First-principles data

compound, system, theory, remark, result
"p(2×2)-O/Ir(111) (0.25 ML, fcc hollow)", "Ge atom (in ClGe; bonded to Cl, and to 3 Ir of the surface) of reacted GeCl4 (split into ClGe (on Ir) and 3 × Cl (on Ir)), surface coverage 0.98 nm⁻²", r²SCAN ΔSCF on r²SCAN+rVV10 geometries, not checked against measurements; a 3p hole stands in for the 3d one; other products may be lower, "work-function-corrected Ge 3d5/2 binding energy shift vs. Ge with 4 bonded Cl neighbours in GeCl4 vapour (Φ of the adsorbate-free surface added) -4.18 eV; initial-state Ge 3d5/2 CLS vs Ge bonded to 4 Cl in GeCl4(g), after adding Φ of the adsorbate-free surface -1.00 eV; Ge 3d5/2 binding-energy shift due to final-state effects, relative to germanium bonded to 4 chlorine atoms in gaseous GeCl4, after adding the work function of the surface without adsorbates -3.18 eV"
hydroxylated α-Al2O3(0001) termination with 15.3 μ-OH/nm², "Ge atom (bonded to 2 Cl, and to O of the surface) of intact adsorbed GeCl2, surface coverage 0.73 nm⁻²", HSE06 ΔSCF on r²SCAN+rVV10 geometries, not checked against measurements; a 3p hole stands in for the 3d one, XPS chemical shift of Ge 3d5/2 vs. Ge bonded to 2 Cl in GeCl2(g) -3.19 eV